{"compound": "4-layer GaSe stack with AbbA BccB AbbA BaaB stacking", "system": "site order: bottom to top, uppercase = anion", "method": "optB86b-vdW", "remark": "not checked against measurements", "unit-cell parameter frozen at the single-layer value [angstrom]": 3.773, "out-of-plane potential difference (top minus bottom, in vacuum) [mV]": -0.4, "perpendicular 2D polarization P_⊥ (positive from bottom to top) [pC/m]": -0.004}
{"compound": "interstitial Rh in low-density vitreous SiO2", "system": "in the 0 charge state, mean over the most stable site of each cell", "method": "r²SCAN", "remark": "this method missed its lab check; the glass is a bond-switching model", "NN distance around Rh [angstrom]": 1.95}
{"compound": "adsorbate-free α-Al2O3(1-102)", "system": "etch step CHF3(g) → CHF2 (on 1 Al and 1 O) + F (on 1 Al) (CHF3 breaking its C-F bond), simulation cell of 1.22 nm²", "method": "r2SCAN+rVV10", "remark": "charges from the smooth valence density", "overall Bader (AIM) charge on the atoms of gas-phase origin at the TS geometry [e]": -0.18, "Bader charge summed over all atoms from the incoming gas in the adsorbed-product configuration [e]": -0.33}
{"compound": "o-hafnium oxide", "space_group": "Pca2_1", "system": "Si_Hf-Zr_Hf pair, charge -1, spin 1/2, about C1 symmetry, nucleus: Zr with 7 O at 2.06 to 2.26 Å, part of the defect, 3.26 Å from the atom with the most spin", "method": "HSE06", "remark": "the electron may be partly the host's own; the isotropic part lacks core polarization", "anisotropic component (A∥ − A_iso)/2 of the ⁹¹Zr hyperfine tensor [MHz]": 0.14}
{"compound": "rutile tin dioxide", "system": "point defect Al_Sn", "method": "DD-RSH-CAM", "remark": "not converged with the cell's size; the carriers may be the host's own; a charge may not be stable; the host's gap may be too wide; this method missed its lab check", "(+3/0) thermodynamic transition level above the valence band edge [eV]": 1.68, "(+3/0) thermodynamic transition level below the conduction band edge [eV]": 2.46}
{"compound": "otherwise clean (110)-oriented InP surface", "system": "reaction H* + H* → H2(g) (recombinative desorption) at two bonded surface atoms (In-H and P-H), A = 1.47 nm² per surface cell", "method": "transition-state theory on RPBE//r2SCAN+rVV10", "remark": "r2SCAN+rVV10 missed its lab check on barriers; a higher saddle may lie on the way", "log10 of k in 1/s for the activated step at a temperature of 400 °C": 2.0, "log10 of k in 1/s for the activated step at a temperature of 550 °C": 4.0, "log10 of k in 1/s for the activated step at a temperature of 700 °C": 5.4}
{"compound": "O vacancy with added Se near the amorphous SiO2/amorphous InGaZnO4 interface", "system": "within non-crystalline InGaZnO4, 0.8 Å from interface no. 1", "method": "HSE06", "remark": "one site in one model; this method missed its lab check", "A_iso(77Se) of the atom with the highest spin population, q = +3 [MHz]": -45.3}
{"compound": "α-cristobalite SiO2(101) with 4.9 single silanols per nm²", "system": "etch step (*O)ZrF3 + HF(g) → *OH + ZrF4(g) (HF breaking the last Zr-O back bond; once the site has reacted with 2 HF; Zr in place of the reacting Si atom; the site also has a dative bond to *OH), 1.63 nm² cell", "method": "HSE06-D3(BJ)//r2SCAN+rVV10", "calculated E_g of the thin slab before reaction, surface states included [eV]": 7.63, "E_HOMO (slab, before reaction, vs. vacuum) [eV]": -9.45, "E_LUMO (slab, before reaction, vs. vacuum) [eV]": -1.83, "calculated gap between the highest occupied and lowest unoccupied levels of the thin slab, surface states included, after the step and loss of any gaseous product [eV]": 7.45, "E_HOMO − E_vac of the slab (after the step, any gaseous product desorbed) [eV]": -8.79, "E_LUMO − E_vac of the slab (after the step, any gaseous product desorbed) [eV]": -1.34}